{"compound": "monoclinic CCa₂Co₂Ge₂", "space_group": "C2/m, #12", "method": "HSE12s", "theoretical E_g [eV]": 0.0}
{"compound": "orthorhombic CuO₄Sn₃", "space_group": "Amm2, #38", "system": "lattice fixed to that of CdSn₃O₄", "method": "rVV10", "theoretical E_g [eV]": 0.0}